Calculated properties

1. low-density amorphous InGaZnO₄ (4.75 g/cm³), O atom (bonded to 2 In, 1 Ga and 1 Zn at 1.88 to 2.25 Å), pristine, quenched model 7: LAK on r2SCAN geometries (remark: such values missed their lab check; a learned potential made the glass) ¹⁷O quadrupolar coupling constant C_Q -1.96 MHz
2. C (Fd3̄m, #227), oxygen at a substitutional site, in the q = +2 charge state: DFT-r2SCAN (remark: such values missed their lab check) initial-state contribution to the C 1s XPS binding-energy shift from the pristine crystal, averaged over 4 atoms 1.7 Å from the defect centre 3.75 eV, initial-state contribution to the C 1s XPS binding-energy shift from the pristine crystal, averaged over 12 atoms 2.5 Å from the defect centre 1.82 eV
3. the gas-phase reaction Ta(NMe2)5 + H2O → Ta(NMe2)4(OH) + HNMe2: ωB97M-V//PBE0-D3(BJ) (remark: not checked against measurements; the reactants first form a complex; the barrier from the reactants' complex may be much higher) one-step barrier height in enthalpy at 298 K with respect to the free reactants -12.3 kJ/mol, activation Gibbs energy ΔG‡ at 298 K and 1 bar for a single step, with separated reactants as the zero of energy 37 kJ/mol, activation Gibbs energy ΔG‡ at 500 K and 1 bar for a single step, with separated reactants as the zero of energy 71 kJ/mol, activation Gibbs energy ΔG‡ at 700 K and 1 bar for a single step, with separated reactants as the zero of energy 104 kJ/mol
4. hydroxylated monoclinic ZrO2(-111), with 4.5 bridging OH per nm², carrying the product of Mo(CO)6 → Mo(CO)5* + CO, reaction Mo(CO)5* + H2 → Mo(CO)5(H2) (which leaves the surface), 1.33 nm² cell: r2SCAN+rVV10 net Bader charge of the reacting O atom at the TS -1.24 e, net Bader charge of the reacting Mo atom at the TS 1.44 e
5. H-terminated Si(100)-(2×1) with one H per dimer atom, reaction Si-H* + ZrCl4 → Si-ZrCl3* + HCl (ligand exchange on a hydrogen-ended surface), 1.18 nm² simulation cell: r2SCAN+rVV10 Zr–Si distance for the bond formed in the reaction, in the product 2.68 Å
6. monoclinic HfO₂, lithium replacing hafnium, charge -2, spin 1/2, about C1 symmetry, nucleus: O with 3 Hf at 2.03 to 2.16 Å, 2.8 Å from the atom with the most spin: DD-PBE0 on HSE06 geometries (remark: this charge is never the stable one) a_iso(¹⁷O) -6.66 MHz, anisotropic ¹⁷O hyperfine coupling constant b (A∥ = a + 2b) -6.83 MHz, eQV_zz/h at the ¹⁷O nucleus -0.99 MHz, net spin within the atom's Voronoi cell 0.038 electrons
7. SiBr₂Cl₂* → SiBr₂Cl* + Cl* on the Si-terminated Mo₅Si₃(110) surface: harmonic transition-state theory on r2SCAN+rVV10//rev-vdW-DF2 (remark: the same calculation in rev-vdW-DF2 missed its lab check on barriers) log10(k1/s⁻¹), forward step, T = 200 °C 6.1, log10(k1/s⁻¹), forward step, T = 300 °C 7.2, log10(k1/s⁻¹), forward step, T = 400 °C 8.0, log10 of the backward rate constant in site⁻¹ s⁻¹ at 300 °C and unit coverages -6.6, log10 of the reactive sticking coefficient at 300 °C -5.7
8. a-SiO₂ slab with 4.1 surface OH per nm², reaction O-H* + Hf(NMe2)4 → O-Hf(NMe2)3* + HNMe2 (Hf(NMe2)4 = tetrakis(dimethylamido)hafnium) at a full inhibitor layer of butylphosphonic acid (bound by BuPO3H2 + OH* → PC4H10O3* + H2O; 3.4 per nm²), less one molecule per cell,, 1.45 nm² periodic slab model: HSE06-D3(BJ)//r2SCAN+rVV10 (remark: not checked against measurements; one patch of a glass that a learned potential made; the separated products may be too high; the slab has a lower form) reaction energy from the separated reactants to the separated products -0.99 eV